Simulation summary

r2SCAN+rVV10 run on beta-strontium bromide [#225] finished: density = 4.14 g/cm³, energy above competing phases = 19 meV/atom, cohesive energy = 4.04 eV/atom [expt.: SrBr2 (P4/n): cohesive energy 3.83 eV per atom (heats of formation); SrBr2 (tetragonal, P4/n): density 4.216 g/cm³ (298 K)]
PBEsol run on CaPdSi3 [#107] finished: density = 4.42 g/cm³, states at Fermi level = 0.31 per eV per atom